First-principles data

Compound; Space group; Case; Method; Remark; Result
tetragonal Gd₂Mo₃O₁₂; -; (101)-oriented surface, outermost layer O, subsurface O and O, from the bulk band edges; HSE; -; valence band maximum below the vacuum level 8.43 eV
Ga₂SnTe; I4̄2d; (110)-oriented surface, outermost layer half a layer of Ga₂SnTe, subsurface Ga₂SnTe and Ga₂SnTe, from the bulk band edges; r2SCAN+rVV10; -; electron affinity (EA) 4.29 eV
Si-I; -; defect pair of C at an interstitial site and Sb at a substitutional site (Cᵢ–Sb_Si); HSE; -; "pair binding energy (Fermi level at the valence band maximum, isolated defects minus complex) -0.02 eV; pair binding energy (Fermi level in the middle of the gap, isolated defects minus complex) 0.29 eV; pair binding energy (Fermi level at the conduction band minimum, isolated defects minus complex) 0.73 eV; pair binding energy (neutral defects, isolated defects minus complex) 0.77 eV"
InGaZnO4; P2/m; Mg on Zn's site next to a vacancy of In, an ordered alloy; HSE; "the host may rearrange around Mg_Zn–v_In(0); Mg_Zn–v_In can rearrange into a lower defect; shallow levels aren't counted"; highest stable q 0 e